crystal & space group & case & functional & remark & result \\
\hline
Ni$_{2}$Au(100) surface & C2/m & 13.1-Å-thick slab & DFT (PBE) & - & surface energy 0.91 J m⁻² \\
monoclinic LiYO2 & P21/c & (010) surface, 6.1 Å film & DFT (PBE) & - & EA 1.71 eV \\
Ba2AlAs & Amm2 & - & SevenNet-l3i5 (machine-learned potential) & without LO-TO splitting & highest phonon wavenumber at q = 0 (without LO–TO splitting) 210 cm⁻¹ \\
rock salt ZrN(001) surface & Fm$\bar{3}$m & 13.7-Å-thick slab & optB88-vdW & doubtful: it includes the strain energy of another functional's geometry & surface energy 1.65 J m⁻² \\
MnCrAl$_{2}$O$_{4}$Cl$_{4}$ & Fmm2 & two-dimensional structure, number of layers: 1 & r2SCAN+rVV10 & - & theoretical E$_{gap}$ 0.57 eV \\
Ga$_{4}$AlP$_{4}$As(100) surface & Imm2 & 5.8-Å-thick slab & PBE+D3(BJ) & doubtful: it includes the strain energy of another functional's geometry & surface energy 1.06 J m⁻² \\
Cd$_{5}$ZnSSe$_{5}$ & Pm & neutral V$_{Cd}$ (site 5 of 5), relative to the pure elements, supercell of 24 atoms & DFT (PBE) & - & defect formation energy 3.27 eV \\
PbAs$_{2}$O$_{6}$ & P$\bar{3}$1m & - & hybrid DFT (HSE06) & - & theoretical E$_{gap}$ 3.38 eV \\